compound; theory; interface energy [J/m²]
interface between GdSi₂ and SiGe(110); DFT-r2SCAN; 0.65